DFT results

Crystal	Case	Theory	Remark	Local magnetic moment on the Ca atom from Hirshfeld partitioning [μ_B]	Total spin magnetic moment [μ_B]
one Ca atom on defect-free freestanding single-layer 1H-MoS2	at the site where it adsorbs	r2SCAN+rVV10	the spin state depends on the k-mesh	0.40	2